DFT results

FeCo₄Ge (iron cobalt germanide) (C2/m); r²SCAN; total magnetic moment per atom 1.6 μ_B/atom
FeCoAl₄ intermetallic (P4/mmm), non-spin-polarized; r²SCAN; shear modulus of elasticity 104 GPa; E 257 GPa
ZnIn2SnO6 (Pna21); r2SCAN+rVV10; volume per atom 12 Å³ per atom
V₂ZnSn₂ intermetallic (Amm2); r²SCAN; mass per unit volume 6.93 g/cm3; decomposition energy ΔE_d (compound minus competing phases) 196 meV/atom; atomization energy per atom 3.38 eV/atom; Fermi-level density of states 0.12 per eV per atom
ordered Sn₀.₅Ge₀.₅ (P2₁/m), start: HSE06; G0W0 from HSE06 with spin-orbit coupling; energy margin of the class assignment at the G0W0 level 0.64 eV; E_inv (G0W0, negative for inverted bands) -0.64 eV; lasting inversion energy from one-shot GW -0.64 eV
GeSb₂Po₂Te₂ (R3̄m), start: HSE06; G0W0 from HSE06 with spin-orbit coupling; energy margin of the class assignment at the G0W0 level 0.09 eV; E_inv (G0W0, negative for inverted bands) -0.09 eV; lasting inversion energy from one-shot GW -0.09 eV
BaZrNbSe5 (P1); r²SCAN; mass per unit volume 5.08 g/cm3; decomposition energy ΔE_d (compound minus competing phases) 45 meV/atom; atomization energy per atom 4.90 eV/atom; Fermi-level density of states 0.18 per eV per atom
BiRu₂O₅ (bismuth ruthenium oxide) (P2₁/m); r2SCAN+rVV10; heat of formation -1.1 eV/atom
CrFe₃As₃ (chromium iron arsenide) (P2₁/m); r2SCAN+rVV10; volume per atom 15 Å³ per atom
Mg₄Ti₃VN₈ (magnesium titanium vanadium nitride) (R3̄m); PBEsol; volume per atom 9 Å³ per atom
MgCo₃Zn₂ intermetallic (P6/mmm); r²SCAN; heat of formation 0.1 eV/atom
Ba₂TiSiP₄ (C2/m); r²SCAN; mass per unit volume 3.74 g/cm3; decomposition energy ΔE_d (compound minus competing phases) 264 meV/atom; atomization energy per atom 4.20 eV/atom
SrY₂ZnO₅ (strontium yttrium zinc oxide) (P2₁/c); the learned potential PET-MAD, at its own relaxed structure and not DFT's; volume after relaxation with a machine learning potential 14.53 Å³ per atom; MLIP formation energy (MLIP-relaxed structures) -3.114 eV/atom; energy relative to competing phases from a machine-learning potential at its own optimized geometries 95 meV/atom
Sc₂MnAlBi intermetallic (P2₁/m); r2SCAN+rVV10; maximum local magnetic moment 3.62 Bohr magnetons; magnetization 0.00 T; unsigned degree of spin polarisation at E_F 0.00 %; energy gain of the FM state over the most stable alternative spin configuration -121 meV per magnetic atom
Co2TiIn (P4/mmm), (110) surface; r²SCAN; work function φ 4.5 eV
TlIn3S5 (P21/m); r²SCAN; negative of the reaction energy for O₂ uptake 3.98 eV per molecule; O₂ uptake by weight in the first reaction step 18.0 %
SrNbVO₆ (strontium niobium vanadium oxide) (P2₁2₁2₁); r2SCAN+rVV10; total magnetic moment per atom 0.0 μ_B/atom
AlMoO₃ (aluminum molybdenum oxide) (R3̄); r2SCAN+U; magnetization 0.00 T; energy gain of the FM state over the most stable alternative spin configuration -463 meV per magnetic atom
YCoTiI₇ (yttrium cobalt titanium iodide) (P3̄); r2SCAN+U+rVV10 (remark: the magnetic order is undecided); total magnetic moment per atom 0.0 μ_B/atom
SrAlSbO4 (P21/c); r²SCAN; mass per unit volume 4.67 g/cm3; decomposition energy ΔE_d (compound minus competing phases) 75 meV/atom; atomization energy per atom 5.36 eV/atom
W2SiO6 (Cm); r2SCAN+rVV10; total magnetic moment per atom 0.0 μ_B/atom
YPtSn intermetallic (Pnma); r²SCAN; shear modulus of elasticity 46 GPa; E 123 GPa
VPdGe (vanadium palladium germanide) (Pnma); r²SCAN; mass per unit volume 8.40 g/cm3; atomization energy per atom 4.64 eV/atom; Fermi-level density of states 0.165 per eV per atom
CuHfVO5 (Cmc21); r²SCAN; volume per atom 12 Å³ per atom
Sb₂SiS₆ (P4̄); r2SCAN+rVV10; E_exfol 14.6 meV Å⁻²
Ni₂Si₃O₆(CO₃)₂ (C2/m); r2SCAN+U; total magnetic moment per atom 0.0 μ_B/atom
NiTeO₄ (P2₁/c); HSE06; volume per atom 11 Å³ per atom
CoScVS4 (P4122); r2SCAN+rVV10; heat of formation -1.2 eV/atom
Ba5CuC2O2 (Immm); r²SCAN; heat of formation -1.1 eV/atom
Mn2Fe2Co (R-3m), (11-23) surface; r²SCAN; surface energy per unit area 2.1 J m⁻²
Zr₃NbMo₄N₈ (zirconium niobium molybdenum nitride) (Pm), (102̄) slab; r²SCAN; surface energy per unit area 2.1 J m⁻²
Nb₅Fe₄Pd intermetallic (C2/m); PBEsol; heat of formation -0.1 eV/atom